Calculated properties

According to DFT (r2SCAN), CaCu4Zn4 (No. 87) has a wavelength (dip in reflectance) of 410 nm and a reflectance (dip in reflectance) of 42 %.